First-principles data

Within DFT-PBEsol, zincblende Ga0.75Sc0.25N with 16.7% In cation substitution (stress-free, one quasi-random Ga28Sc12In8N48 cell) (remark: the same calculation in HSE06 missed its lab check) is found to have a theoretical energy band gap (counting any defect levels) of 1.83 eV.